Calculated properties

- hexagonal ScAl2 in P63/mmc, (10-10) surface plane, 4.6 Å thin film: HSE06 hybrid DFT calculated Eg 0.00 eV [experimental value: bulk ScAl2 (C15 (Cu2Mg type), Fd-3m): band gap = 0 eV (a metal, no gap)]
- orthorhombic YScGe2 in Pmc21, (110) surface plane, 9.4 Å thin film: r2SCAN meta-GGA average DOS within approximately ±0.2 eV of the Fermi level 0.409 states/eV per atom
- triclinic In4Ga2As3Sb3 in P1, neutral indium vacancy (site 3 of 4), 36-atom simulation cell: HSE06 hybrid DFT calculated electronic gap between occupied and empty levels 0.000 eV
- Cu9GaAl2 in P4/mmm, Cd substituting for Al, 1 in 8: DFT (PBEsol) average DOS within approximately ±0.4 eV of the Fermi level 0.289 states/eV per atom